First-principles data

La2MoO5 [I4/m], Fe substituting for Mo, 1 in 4
functional: HSE06 hybrid DFT
substitution energy E_sub: 2.21 eV

orthorhombic MgCdZnS3(010) slab [Imm2], film thickness 7.9 Å
functional: LDA+U
remark: doubtful: it includes the strain energy of another functional's geometry
surface formation energy: 0.60 J m⁻²